Computed values

| compound | system | theory | remark | d<sub>min</sub>(Ru–Si), adsorbate Ru to surface Si [Å] | shortest ruthenium-ruthenium bond from adsorbate to surface [Å] | d<sub>min</sub>(Cl–Ru), adsorbate Cl to surface Ru [Å] | largest Ru-Cl bond length inside the adsorbate [Å] |
|---|---|---|---|---|---|---|---|
| Ru/Si-terminated CsCl-type RuSi(110) precovered with 6.2 Cl per nm², with RuCl4 adsorbed | 0.97 nm² cell | rev-vdW-DF2 | the surface itself rearranges; the layer rearranges into a higher form than its reference, and a lower one may exist; an adsorbed state may be short-lived; the search may have missed a lower arrangement of the layer | 2.27 | 2.93 | 2.50 | 2.40 |